(101) surface of α-cristobalite SiO2 with 4.9 NH2 groups per nm², band of the twist of NH2 bonded to Hf and Si (mixed with the wag of NH2 bonded to Hf and Si; the lower in wavenumber of 2 such; one mode per cell) at the reacting site after the step N-H* + HfCl4 → N-HfCl3* + HCl, cell covering 1.6 square nanometres by GGA-PBEsol (remark: such values missed their lab check in r2SCAN+rVV10; one of several forms of this termination; the product may have lower forms) -> harmonic frequency ω 948 cm^-1
monoclinic (P21/c) ZrO2 with Ta on 12.5% of the cation sites and compensating vacancies on 3.12% of the cation sites, stress-free, one quasi-random Zr27Ta4O64 cell by HSE06 (remark: not checked against measurements) -> calculated VBM–CBM gap (counting any defect levels) 5.10 eV
MgCl2 (10-14) surface, ligand transfer Cl* + H(Me2amd) → Me2amd* + HCl (Me2amd = N,N'-dimethylacetamidinate), which hands Me2amd to a top Mg atom (originally bonded to 5 Cl), simulation cell with a 1.56 nm² cross-section parallel to the surface by RPBE//r²SCAN+rVV10 (remark: not checked against measurements) -> E_ads before reaction (negative = bound) -0.57 eV, reaction energy before product desorption, relative to the separated reactants 1.38 eV, energy of the separated products relative to the separated reactants, in the most stable surface configuration found 0.89 eV
CHOH* → HCO* + H* on the Si-terminated tetragonal WSi2(112) surface by harmonic transition-state theory on r²SCAN+rVV10//rev-vdW-DF2 (remark: the same calculation in rev-vdW-DF2 missed its lab check on barriers; the surface itself rearranges) -> log10 of the rate constant of the forward reaction in s⁻¹ at 200 °C 5.6, log10 of the rate constant of the forward reaction in s⁻¹ at 300 °C 7.0, log10 of the rate constant of the forward reaction in s⁻¹ at 400 °C 8.0